According to r²SCAN+rVV10, NaYAt4 (#10) has a nearest neighbours (Y–At) of 3.09 Å and a nearest neighbours (Na–At) of 3.24 Å.
According to r²SCAN+U, Tl2Mn(H2P2O7)2·2H2O (#2) has an electrons per atom (filled shells, Tl 6s) of 2.0, a band centre from the valence band top (filled shells, Tl 6s) of -3.31 eV, an electrons per atom (filled shells, Tl 6p) of 0.4, a band centre from the valence band top (filled shells, Tl 6p) of -4.28 eV, an electrons per atom (filled shells, Mn 3d) of 5.2 and a band centre from the valence band top (filled shells, Mn 3d) of -1.75 eV.